{"compound": "F5O2Sn2Ta", "space_group": "#15", "system": "no spin", "method": "r2SCAN+rVV10", "energy of formation [eV per atom]": -2.7}
{"compound": "Ba3BiNaO6", "space_group": "#167", "method": "r2SCANh", "computed band gap [eV]": 3.4}
{"compound": "Gd2ZnIn", "space_group": "Fm-3m", "method": "PBE", "net moment [μB per atom]": 3.7}
{"compound": "CrOSe2Y", "space_group": "#12", "method": "r2SCAN", "remark": "the magnetic order is undecided", "largest atomic moment [μB]": 2.88, "magnetisation [T]": 0.00, "size of the spin polarisation at Fermi level [%]": 0.0, "lead of parallel spins over the best other order [meV per magnetic atom]": -1}
{"compound": "As4Ba2CoMn3", "space_group": "#15", "method": "r2SCAN", "energy of formation [eV per atom]": -0.9}
{"compound": "CoRh", "space_group": "P4/mmm", "method": "r2SCAN", "largest atomic moment [μB]": 2.25, "magnetisation [T]": 1.39, "size of the spin polarisation at Fermi level [%]": 54, "lead of parallel spins over the best other order [meV per magnetic atom]": 87}
{"compound": "Al2GdO6Y", "space_group": "#11", "method": "r2SCAN", "density [g/cm³]": 6.40, "energy above competing phases [meV/atom]": 2, "cohesive energy [eV/atom]": 6.84}
{"compound": "BMnNbO5", "space_group": "#15", "method": "r2SCAN+U", "largest atomic moment [μB]": 4.12, "magnetisation [T]": 0.00, "lead of parallel spins over the best other order [meV per magnetic atom]": -0.7}